tetragonal Zn<sub>16</sub>Hg<sub>7</sub>Mg<sub>8</sub>SrS<sub>32</sub> in P-42m, (101)-oriented surface
functional: r²SCAN
surface energy: 0.47 J/m²